First-principles data

crystal	symmetry	theory	average volume of scandium atoms by Bader partitioning [Å^3]	average volume of iridium atoms by Bader partitioning [Å^3]	average volume of silicon atoms by Bader partitioning [Å^3]
Ir₆ScSi₄	P6̄m2	r2SCAN	10.8	18.9	8.6